{"compound": "trigonal PdTe₂", "space_group": "P3̄m1", "system": "substitutional Cd on the Pd site, 5.56% Cd-doped", "method": "r2SCAN meta-GGA", "mean density of states in a window of roughly ±0.4 eV centred on E_F [states/eV per atom]": 0.470}
{"compound": "Fe3Pt", "space_group": "I4/mmm", "method": "MACE-MPA-0 (machine-learned potential)", "remark": "doubtful: it relaxed to a cell whose proportions differ from the given one's by over 8%", "lowest optical phonon frequency at Γ (imaginary shown as negative) [cm⁻¹]": 88.08}
{"compound": "Se₁₀SnZr₄", "system": "2D form", "method": "GGA-PBEsol", "electron affinity (EA) [eV]": 5.40}
{"compound": "Cu4Zn3Al2", "space_group": "P-3m1", "system": "(10-10) surface, 3.6 Å film", "method": "r2SCAN meta-GGA", "surface energy per unit area [J/m2]": 1.46}
{"compound": "PdSnSe4", "space_group": "C2/m", "system": "sheet, 2 layers", "method": "HISS", "calculated energy gap [eV]": 1.25}
{"compound": "trigonal AgBi₂Pt", "space_group": "P3̄m1", "system": "(101̄0) face, 11.5-Å-thick slab", "method": "r²SCAN+SOC", "surface energy per unit area [J/m2]": 0.56}
{"compound": "As2O3", "space_group": "P21", "system": "sheet, 2 layers", "method": "HSE06+D3", "cleavage energy [J/m2]": 0.19}
{"compound": "cubic BCsH₄", "space_group": "F4̄3m", "method": "PET-MAD-S 1.6 (machine-learned potential)", "ΔE_f [eV per atom]": -0.43, "experiment": "BCsH4 (Fm-3m): formation enthalpy = -264 kJ/mol (298 K)"}
{"compound": "Hf₂Se₄Te₂Ti", "system": "neutral Hf monovacancy (next to 3 Se and 3 Te) in a sheet, cell size N_atoms = 27", "method": "GGA-PBEsol", "mean density of states in a window of roughly ±0.4 eV centred on E_F [states/eV per atom]": 0.269}
{"compound": "monoclinic KRbSe₅", "space_group": "Cm", "system": "neutral Se monovacancy (5-fold site), cell size N_atoms = 28", "method": "r2SCAN meta-GGA", "mean outward displacement of first-shell atoms from the defect site [angstrom]": -0.059, "greatest distance moved by any host atom [angstrom]": 0.461}
{"compound": "fluorite AmO₂", "system": "substitutional P on the O site, sublattice concentration 1/16", "method": "GGA-PBEsol", "cell length a [angstrom]": 5.397, "⟨d_NN⟩ (dopant site, 4-fold coordination) [angstrom]": 2.460, "change in average atomic volume [%]": 3.984}
{"compound": "triclinic Au₅Li₂Ni₁₃", "space_group": "P1", "system": "near configuration", "method": "r2SCAN meta-GGA", "mean density of states in a window of roughly ±0.4 eV centred on E_F [states/eV per atom]": 0.944, "spin polarization near E_F [%]": -67.03, "total spin moment per cell [Bohr magnetons]": 8.472, "highest spin moment of any atom [Bohr magnetons]": 0.806}